Q: What does DFT (LDA) give for C3Ge3Hf4Sn2 (P3m1, no. 156)?
A: The heat of formation is 0.31 eV/atom.